Computed values

DFT (r2SCAN) predicts that an H atom (of a hydroxyl; nearest O at 0.993 and 1.71 Å; its O has Zn at 1.97 Å (which has 4 O), Zn at 2.10 Å (5 O), In at 2.18 Å (6 O)) at interstitial H (charge -1; as a hydroxyl; nearest metals Zn at 2.4 Å, Zn at 2.5 Å, Zn at 2.6 Å, In at 2.6 Å and Ga at 2.8 Å) in InGaZnO$_{4}$ (amorphous) (remark: such values missed their lab check, which had only other elements; a learned potential made the glass; it may ionize in a larger cell; metals trap two of the electrons, and in HSE06 such forms are almost never as stable as charge +1) has a C_Q(²H) of 0.207 MHz and a η$_{Q}$ of 0.02.